With r²SCAN+rVV10, we obtain for tetragonal Zn₃SiAs₂Te₂ (P-4m2) a D_calc of 5.34 g cm⁻³, a decomposition energy ΔEd (compound minus competing phases) of 60 meV per atom and an E_coh per atom of 2.96 eV per atom.